First-principles data

formula; symmetry; method; result
Al1 Ti2; No. 71; PET-OMAD-S (machine-learned potential); volume 16 Å³/atom
Ca1 O5 Sn1 Ti1; No. 15; B3PW91; theoretical band gap 4.1 eV